Q: What does G0W0+BSE give for SrZnSi₂N₄ (space group #82)?
A: The refractive index n at 589 nm with electron-hole interaction is 2.318.

Q: What does LDA give for HfZrCo₂Zn (space group #44) (+2.25% axial strain in the [010] direction)?
A: The electronic density of states near the Fermi level (within about 0.2 eV) is 0.911 states/eV per atom.